| Compound | Space group | Functional | ρλ product along the least favorable axis [×10⁻¹⁶ Ω m²] | Spin polarization of the current [%] |
|---|---|---|---|---|
| Sr6ZnBi2 | #189 | r2SCAN+rVV10 | 86.3 | 24 |